r²SCAN run on zinc-blende GaAs (space group F-43m), S on As's site next to Si on Ga's site, charge 0, C3v symmetry finished: average distance between the defect S and its 3 neighbouring Ga atoms in a supercell of 64 lattice sites sampled at a single k-point = 2.350 angstrom, average distance between the defect Si and its 3 neighbouring As atoms in a supercell of 64 lattice sites sampled at a single k-point = 2.438 angstrom, total magnetic moment (spin contribution) = 0 μB